Calculated properties

Q: What does PBE+D3(BJ) give for ordered Ga₀.₅Al₀.₅P (P3m1, #156) (P3m1 configuration, 50% heteroatomic pairs) (remark: doubtful: it includes the strain energy of another functional's geometry)?
A: The configurational energy relative to the ordered P3m1 structure containing 38% unlike pairs is 0.783 meV atom⁻¹.

Task: estimate the PET-OMAD-S (machine-learned potential) result for TaVS₅ (I4mm, #107) (remark: without LO-TO splitting).
Answer: top zone-centre optical mode 512 cm^-1

Task: estimate the PBE result for an atomically thin sheet of nickel(II) oxide (isotropic in-plane strain of +1%).
Answer: lowest optical phonon frequency at Γ (imaginary shown as negative) 255.9 cm^-1

Task: estimate the LDA result for ZnHgTe2 (R3m) (-2% biaxial strain in the (0001) plane).
Answer: volume 29.8 Å³ per atom

Q: What does HSE06@PBE give for Al2Ga2PSb3 (Amm2) (at 0.5 GPa)?
A: The calculated direct gap E_g,dir is 0.817 eV.

Task: estimate the HSE06@PBE result for La₃GeI₅ (P-1, #2).
Answer: calculated band gap 0.86 eV

Task: estimate the SevenNet-0 (machine-learned potential) result for Ni₄In₃Si₃ (Pm, #6) (remark: doubtful: it relaxed to a cell whose proportions differ from the given one's by over 8%).
Answer: B_0 66 GPa

Task: estimate the PET-MAD-S 1.6 (machine-learned potential) result for Hf₄CN₂ (I4/mmm, #139) (remark: without LO-TO splitting).
Answer: top zone-centre optical mode 639 cm^-1

Q: What does PBE give for PdCo2Si6 (Immm)?
A: The volume is 13.9 Å³ per atom.

Task: estimate the PBEsol result for Na₂HI (P4/mmm, #123) (P = 1 GPa).
Answer: calculated direct gap E_g,dir 1.427 eV

Task: estimate the PBE+D3(BJ) result for yuanjiangite (AuSn).
Answer: D(E) averaged from about 0.2 eV below to about 0.2 eV above E_F 0.312 states/eV per atom and mean Fermi speed 11.59 10⁵ m/s

Task: estimate the PBEsol result for ordered TiGe₀.₅Si₁.₅ (P2/c, #13) (+1% (001) biaxial strain).
Answer: volume 14.5 Å³ per atom